Computed values

Within CCSD(T) embedded in RPA+, H migration by the interstitial mechanism in HfO2 (polar orthorhombic, charge +1) (remark: this method missed its lab check) is found to have a migration energy along the [0 0 1] direction of 0.92 eV.

Within HSE, diffusion of interstitial lithium in SiC (carborundum) (4H, singly positive) (remark: this method missed its lab check) is found to have an Em in the (0 0 1) plane of 1.99 eV.

Within r²SCAN, diffusion of interstitial antimony in tetragonal TiO₂ (titanium(IV) oxide) (space group I4₁/amd) (anatase, net charge +5) (remark: In r2SCAN a form with the displaced host atom further from the guest, or the host further rearranged, lies up to 0.4 eV below the lowest compact form) is found to have a ΔEm for 3D migration of 2.17 eV.

Al migration by the interstitial mechanism in C (diamond-cubic, charge +3) was studied in RPA+ on r2SCAN's orbitals, where its ΔEm for three-dimensional migration equals 1.97 eV.

Within HSE, diffusion of interstitial tungsten in hexagonal BN (boron nitride) (space group P6₃/mmc) (hexagonal, doubly positive, unpaired electrons: 2) is found to have an Em in the (0 0 1) plane of 1.94 eV.

Within r²SCAN, diffusion of interstitial silver in rhombohedral Al₂O₃ (aluminum(III) oxide) (space group R3̄c) (corundum, doubly positive, unpaired electrons: 1) is found to have a ΔEm for 3D migration of 2.06 eV.

Oxygen vacancy diffusion in rutile germanium(IV) oxide (space group P4₂/mnm) (ion charge: -2, path: the easiest) was studied in HSE06 on a learned potential's paths, where its diffusion energy barrier equals 1.68 eV.

Within HSE, diffusion of interstitial tin in hexagonal Si₃N₄ (trisilicon tetranitride) (space group P6₃/m) (β-phase, net charge 0) is found to have a migration energy along [0 0 1] of 0.10 eV.

Diffusion of interstitial titanium in GaAs (gallium monoarsenide) (zinc-blende, singly positive, unpaired electrons: 3) was studied in RPA+ on HSE06's orbitals, where its ΔEm for three-dimensional migration equals 1.56 eV.

Diffusion of interstitial gold in SiO₂ (silicon(IV) oxide) (α-quartz, singly positive) was studied in RPA+ on HSE06's orbitals (remark: this method missed its lab check), where its migration energy along the [0 0 1] direction equals 0.30 eV.